- InGaZnO4 in the amorphous phase, Zn atom (neighbours O at 1.94, 1.94, 2.12, 2.16 and 2.49 Å; nearest metal Zn at 2.89 Å; 4.74 Å from the defect) at an O vacancy (charge +1; the missing O was bonded to 1 In, 1 Ga and 2 Zn; nearest metals Ga at 1.9 Å, Zn at 2.2 Å, Zn at 2.3 Å, In at 2.5 Å and Zn at 3.3 Å): r2SCAN meta-GGA (remark: a learned potential made the glass; it may ionize in a larger cell; this form is never the stable one in HSE06) s-orbital spin population in the atom's PAW sphere 0.006 electrons, α minus β p-electron population in the atom's PAW sphere 0.003 electrons, atomic d spin population ρ_d within the PAW radius 0.001 electrons
- amorphous In-Ga-Zn-O (In:Ga:Zn = 1:3:6), H atom (neighbours Zn at 1.64 Å (which has 3 O), Zn at 1.68 Å (3 O); nearest O at 2.85 and 2.92 Å) at an O vacancy holding two H (charge +1; as two H on metals; the missing O was bonded to 4 Zn; nearest metals Zn at 1.8 Å, Zn at 2.1 Å, Zn at 2.5 Å, Zn at 2.8 Å and Ga at 3.4 Å): r2SCAN meta-GGA (remark: a learned potential made the glass; the structure isn't a minimum in HSE06; this form is never the stable one in HSE06) s-orbital spin population in the atom's PAW sphere 0.001 electrons
- non-crystalline Ga-Zn oxide of metal composition Ga:Zn = 2:1, Zn atom (neighbours O at 1.89, 1.95, 1.97 and 2.01 Å; nearest metal Zn at 3.01 Å; 4.72 Å from the defect) at an O vacancy holding one H (charge 0; as H on metal; the missing O was bonded to 3 Ga; nearest metals Ga at 1.7 Å, Ga at 1.9 Å, Ga at 2.2 Å, Zn at 3.1 Å and Ga at 3.1 Å): LAK on r2SCAN geometries (remark: a learned potential made the glass; this form is never the stable one in HSE06) s-orbital spin population in the atom's PAW sphere 0.003 electrons, α minus β p-electron population in the atom's PAW sphere 0.003 electrons, atomic d spin population ρ_d within the PAW radius 0.003 electrons
- amorphous In-Ga-Zn oxide (In:Ga:Zn = 1:2:1), Zn atom (neighbours O at 1.93, 1.97, 2.06 and 2.19 Å; H at 1.72 Å; nearest metal Ga at 2.93 Å; 1.72 Å from the defect) at interstitial H (charge 0; as H on metal; nearest metals Zn at 1.7 Å, Ga at 2.3 Å, Ga at 2.6 Å, Ga at 2.9 Å and Ga at 3.0 Å): LAK on r2SCAN geometries (remark: a learned potential made the glass; this form is never the stable one in HSE06) s-orbital spin population in the atom's PAW sphere -0.010 electrons, α minus β p-electron population in the atom's PAW sphere 0.006 electrons, atomic d spin population ρ_d within the PAW radius 0.082 electrons
- amorphous In-Ga-Zn oxide (In:Ga:Zn = 5:1:6), O atom (neighbours Zn at 1.97 Å (which has 4 O), In at 2.08 Å (6 O), In at 2.08 Å (5 O); 2.38 Å from the defect) at interstitial H (charge 0; as H on metal; nearest metals Zn at 1.7 Å, Zn at 1.7 Å, In at 3.0 Å, Ga at 3.3 Å and Zn at 3.7 Å): HSE06 on r2SCAN geometries (remark: a learned potential made the glass; the structure isn't a minimum in HSE06; this form is never the stable one in HSE06) s-orbital spin population in the atom's PAW sphere 0.006 electrons, α minus β p-electron population in the atom's PAW sphere 0.120 electrons
- amorphous In-Zn oxide (In:Zn = 1:1), Zn atom (neighbours O at 1.95, 1.99, 2.04 and 2.09 Å; nearest metal Zn at 2.80 Å; 2.08 Å from the defect) at an O vacancy (charge +1; the missing O was bonded to 2 In and 1 Zn; nearest metals In at 2.0 Å, Zn at 2.1 Å, In at 2.2 Å, In at 3.1 Å and In at 3.3 Å): LAK on r2SCAN geometries (remark: a learned potential made the glass; it may ionize in a larger cell; this form is never the stable one in HSE06) s-orbital spin population in the atom's PAW sphere 0.002 electrons, α minus β p-electron population in the atom's PAW sphere 0.006 electrons, atomic d spin population ρ_d within the PAW radius 0.008 electrons
- amorphous In-Ga-Zn-O (In:Ga:Zn = 10:1:1), H atom (neighbours In at 1.87 Å (which has 5 O), In at 2.14 Å (4 O); nearest O at 2.56 and 2.77 Å) at an O vacancy holding one H (charge 0; as H on metal; the missing O was bonded to 3 In; nearest metals In at 2.1 Å, In at 2.1 Å, In at 3.1 Å, In at 3.7 Å and Ga at 3.7 Å): LAK on r2SCAN geometries (remark: a learned potential made the glass; it may ionize in a larger cell; this form is never the stable one in HSE06) s-orbital spin population in the atom's PAW sphere 0.003 electrons
- amorphous In-Ga-Zn-O (In:Ga:Zn = 3:1:2), In atom (neighbours O at 2.07, 2.10, 2.14 and 2.22 Å; nearest metal Zn at 3.23 Å; 2.11 Å from the defect) at an O vacancy (charge +1; the missing O was bonded to 2 In and 1 Ga; nearest metals Ga at 1.7 Å, In at 2.1 Å, In at 2.4 Å, Ga at 3.4 Å and Zn at 3.5 Å): r2SCAN meta-GGA (remark: a learned potential made the glass; this form is never the stable one in HSE06) s-orbital spin population in the atom's PAW sphere 0.028 electrons, α minus β p-electron population in the atom's PAW sphere 0.020 electrons, atomic d spin population ρ_d within the PAW radius 0.006 electrons
- non-crystalline Ga-Zn oxide of metal composition Ga:Zn = 1:1, O atom (neighbours Ga at 1.85 Å (which has 3 O), Zn at 1.88 Å (3 O), Zn at 1.92 Å (4 O); 3.3 Å from the defect) at an O vacancy (charge +1; the missing O was bonded to 3 Ga; nearest metals Ga at 1.9 Å, Ga at 2.3 Å, Zn at 2.8 Å, Ga at 3.0 Å and Zn at 3.4 Å): HSE06 on r2SCAN geometries (remark: a learned potential made the glass; this form is never the stable one in HSE06) s-orbital spin population in the atom's PAW sphere 0.007 electrons, α minus β p-electron population in the atom's PAW sphere 0.048 electrons
- amorphous Ga2O3, H atom (neighbours Ga at 1.58 Å (which has 3 O), Ga at 1.73 Å (5 O); nearest O at 2.46 and 2.48 Å) at an O vacancy holding one H (charge 0; as H on metal; the missing O was bonded to 3 Ga; nearest metals Ga at 2.2 Å, Ga at 2.4 Å, Ga at 2.6 Å, Ga at 3.1 Å and Ga at 3.3 Å): HSE06 on r2SCAN geometries (remark: a learned potential made the glass; this form is never the stable one in HSE06) s-orbital spin population in the atom's PAW sphere 0.002 electrons
- amorphous In-Ga-Zn-O (In:Ga:Zn = 1:1:2), In atom (neighbours O at 2.07, 2.11 and 2.17 Å; nearest metal Zn at 2.95 Å; 1.64 Å from the defect) with the most spin in its sphere at an O vacancy (charge +1; the missing O was bonded to 1 In, 1 Ga and 2 Zn; nearest metals In at 1.6 Å, Zn at 2.3 Å, Zn at 2.5 Å, Ga at 2.7 Å and Zn at 3.5 Å): r2SCAN meta-GGA (remark: a learned potential made the glass; this form is never the stable one in HSE06) s-orbital spin population in the atom's PAW sphere 0.162 electrons, α minus β p-electron population in the atom's PAW sphere 0.114 electrons, atomic d spin population ρ_d within the PAW radius -0.007 electrons
- amorphous In-Ga-Zn-O (In:Ga:Zn = 3:1:1), O atom (neighbours Zn at 2.08 Å (which has 4 O), In at 2.12 Å (5 O), In at 2.16 Å (4 O), In at 2.19 Å (6 O); 2.91 Å from the defect) at an O vacancy (charge +1; the missing O was bonded to 3 In and 1 Ga; nearest metals Ga at 1.7 Å, In at 2.2 Å, In at 2.5 Å, In at 2.9 Å and In at 3.4 Å): r2SCAN meta-GGA (remark: a learned potential made the glass; this form is never the stable one in HSE06) s-orbital spin population in the atom's PAW sphere 0.005 electrons, α minus β p-electron population in the atom's PAW sphere 0.055 electrons
- non-crystalline In-Zn oxide of metal composition In:Zn = 1:2, O atom (neighbours Zn at 2.00 Å (which has 4 O), Zn at 2.03 Å (5 O), Zn at 2.04 Å (4 O), In at 2.19 Å (5 O); 2.38 Å from the defect) with the most spin in its sphere at interstitial H (charge 0; as H on metal; nearest metals Zn at 1.7 Å, Zn at 1.8 Å, Zn at 2.5 Å, Zn at 3.1 Å and In at 3.3 Å): HSE06 on r2SCAN geometries (remark: a learned potential made the glass; the structure isn't a minimum in HSE06; this form is never the stable one in HSE06) s-orbital spin population in the atom's PAW sphere 0.006 electrons, α minus β p-electron population in the atom's PAW sphere 0.237 electrons
- non-crystalline In-Ga oxide of metal composition In:Ga = 3:1, O atom (neighbours Ga at 1.89 Å (which has 3 O), In at 2.17 Å (5 O), In at 2.24 Å (6 O), In at 2.26 Å (6 O); 2.8 Å from the defect) at an O vacancy (charge +1; the missing O was bonded to 2 In and 2 Ga; nearest metals Ga at 1.8 Å, Ga at 2.2 Å, In at 2.5 Å, In at 2.6 Å and In at 3.6 Å): HSE06 on r2SCAN geometries (remark: a learned potential made the glass; it may ionize in a larger cell; this form is never the stable one in HSE06) s-orbital spin population in the atom's PAW sphere 0.007 electrons, α minus β p-electron population in the atom's PAW sphere 0.035 electrons
- amorphous Ga-Zn oxide (Ga:Zn = 1:5), Zn atom (neighbours O at 1.90, 1.99 and 2.06 Å; nearest metal Zn at 2.73 Å; 1.7 Å from the defect) with the most spin in its sphere at an O vacancy (charge +1; the missing O was bonded to 1 Ga and 2 Zn; nearest metals Zn at 1.7 Å, Zn at 1.8 Å, Ga at 2.5 Å, Zn at 2.7 Å and Zn at 2.8 Å): HSE06 on r2SCAN geometries (remark: a learned potential made the glass; this form is never the stable one in HSE06) s-orbital spin population in the atom's PAW sphere 0.077 electrons, α minus β p-electron population in the atom's PAW sphere 0.068 electrons, atomic d spin population ρ_d within the PAW radius 0.003 electrons
- amorphous Ga-Zn oxide (Ga:Zn = 5:1), O atom (neighbours Ga at 1.77 Å (which has 3 O), Ga at 1.89 Å (5 O); 2.58 Å from the defect) at an O vacancy holding one H (charge 0; as H on metal; the missing O was bonded to 3 Ga; nearest metals Ga at 1.7 Å, Ga at 1.8 Å, Ga at 2.4 Å, Ga at 3.4 Å and Ga at 3.7 Å): HSE06 on r2SCAN geometries (remark: a learned potential made the glass; this form is never the stable one in HSE06) s-orbital spin population in the atom's PAW sphere 0.003 electrons, α minus β p-electron population in the atom's PAW sphere 0.114 electrons
- amorphous In-Ga-Zn oxide (In:Ga:Zn = 3:2:1), In atom (neighbours O at 2.13, 2.16, 2.16 and 2.26 Å; H at 2.32 Å; nearest metal In at 3.20 Å; 2.0 Å from the defect) at an O vacancy holding one H (charge 0; as H on metal; the missing O was bonded to 3 In; nearest metals In at 2.0 Å, In at 2.3 Å, In at 2.5 Å, In at 3.0 Å and In at 3.5 Å): HSE06 on r2SCAN geometries (remark: a learned potential made the glass; it may ionize in a larger cell; this form is never the stable one in HSE06) s-orbital spin population in the atom's PAW sphere 0.060 electrons, α minus β p-electron population in the atom's PAW sphere 0.030 electrons, atomic d spin population ρ_d within the PAW radius 0.005 electrons
- non-crystalline In-Ga oxide of metal composition In:Ga = 1:5, Ga atom (neighbours O at 1.85, 1.88, 1.92 and 2.00 Å; nearest metal Ga at 3.18 Å; 1.77 Å from the defect) at an O vacancy (charge +1; the missing O was bonded to 1 In and 2 Ga; nearest metals Ga at 1.8 Å, In at 2.0 Å, Ga at 2.5 Å, Ga at 3.4 Å and Ga at 3.5 Å): HSE06 on r2SCAN geometries (remark: a learned potential made the glass) s-orbital spin population in the atom's PAW sphere 0.024 electrons, α minus β p-electron population in the atom's PAW sphere 0.018 electrons, atomic d spin population ρ_d within the PAW radius 0.005 electrons
- amorphous In-Ga-Zn-O (In:Ga:Zn = 2:1:2), O atom (neighbours Ga at 1.86 Å (which has 3 O), Zn at 2.12 Å (5 O), In at 2.20 Å (5 O), In at 2.20 Å (6 O); 2.69 Å from the defect) at an O vacancy (charge +1; the missing O was bonded to 2 Ga and 1 Zn; nearest metals Ga at 1.6 Å, Ga at 1.9 Å, Zn at 2.1 Å, Zn at 3.0 Å and In at 3.2 Å): LAK on r2SCAN geometries (remark: a learned potential made the glass; this form is never the stable one in HSE06) s-orbital spin population in the atom's PAW sphere 0.005 electrons, α minus β p-electron population in the atom's PAW sphere 0.045 electrons
- amorphous In-Ga-Zn oxide (In:Ga:Zn = 1:3:2), Ga atom (neighbours O at 1.85, 1.86, 1.86 and 1.91 Å; nearest metal In at 3.12 Å; 4.57 Å from the defect) at an O vacancy (charge +1; the missing O was bonded to 2 In and 2 Zn; nearest metals In at 2.0 Å, Zn at 2.1 Å, Zn at 2.3 Å, In at 2.8 Å and Zn at 3.2 Å): HSE06 on r2SCAN geometries (remark: a learned potential made the glass; this form is never the stable one in HSE06) s-orbital spin population in the atom's PAW sphere 0.007 electrons, α minus β p-electron population in the atom's PAW sphere 0.008 electrons, atomic d spin population ρ_d within the PAW radius 0.001 electrons
- amorphous In-Ga-Zn-O (In:Ga:Zn = 2:2:1), In atom (neighbours O at 2.07, 2.10, 2.13 and 2.13 Å; H at 2.27 Å; nearest metal In at 3.22 Å; 2.27 Å from the defect) at interstitial H (charge 0; as H on metal; nearest metals In at 2.3 Å, Ga at 2.3 Å, In at 2.4 Å, Ga at 2.4 Å and Ga at 2.9 Å): HSE06 on r2SCAN geometries (remark: a learned potential made the glass; this form is never the stable one in HSE06) s-orbital spin population in the atom's PAW sphere -0.006 electrons, α minus β p-electron population in the atom's PAW sphere -0.001 electrons, atomic d spin population ρ_d within the PAW radius 0.007 electrons
- amorphous In-Ga-Zn oxide (In:Ga:Zn = 4:2:3), Zn atom (neighbours O at 1.87, 1.93, 2.01 and 2.03 Å; nearest metal Zn at 2.97 Å; 4.43 Å from the defect) at an O vacancy (charge +1; the missing O was bonded to 1 In, 1 Ga and 1 Zn; nearest metals Ga at 1.7 Å, In at 2.3 Å, Zn at 2.4 Å, In at 2.9 Å and Zn at 3.2 Å): r2SCAN meta-GGA (remark: a learned potential made the glass; it may ionize in a larger cell; this form is never the stable one in HSE06) s-orbital spin population in the atom's PAW sphere 0.003 electrons, α minus β p-electron population in the atom's PAW sphere 0.002 electrons, atomic d spin population ρ_d within the PAW radius 0.002 electrons
- non-crystalline Ga-Zn oxide of metal composition Ga:Zn = 1:2, Zn atom (neighbours O at 1.90, 1.92 and 2.11 Å; nearest metal Zn at 2.74 Å; 1.64 Å from the defect) with the most spin in its sphere at an O vacancy (charge +1; the missing O was bonded to 1 Ga and 3 Zn; nearest metals Zn at 1.6 Å, Zn at 1.9 Å, Zn at 2.2 Å, Ga at 3.2 Å and Zn at 3.2 Å): LAK on r2SCAN geometries (remark: a learned potential made the glass; this form is never the stable one in HSE06) s-orbital spin population in the atom's PAW sphere 0.055 electrons, α minus β p-electron population in the atom's PAW sphere 0.054 electrons, atomic d spin population ρ_d within the PAW radius 0.006 electrons
- amorphous In-Ga-Zn-O (In:Ga:Zn = 4:1:1), O atom (neighbours Zn at 1.97 Å (which has 4 O), In at 2.16 Å (5 O), In at 2.21 Å (4 O), In at 2.29 Å (6 O); 2.87 Å from the defect) at an O vacancy (charge +1; the missing O was bonded to 3 In and 2 Zn; nearest metals In at 2.4 Å, Zn at 2.4 Å, In at 2.5 Å, Zn at 2.5 Å and In at 2.6 Å): r2SCAN meta-GGA (remark: a learned potential made the glass; it may ionize in a larger cell; this form is never the stable one in HSE06) s-orbital spin population in the atom's PAW sphere 0.008 electrons, α minus β p-electron population in the atom's PAW sphere 0.054 electrons